DFT results

Compound  Space group  Case  Functional  Lowest ω_opt(Γ) (< 0 if imaginary) [cm⁻¹]
WMoS2Se2  P-6m2, hexagonal  +2% uniaxial strain parallel to [1-100]  GFN1-xTB (tight binding)  19.88
D022 VAl3  -  biaxially strained by +1.2% in the (001) plane  DFT (r2SCAN)  224.1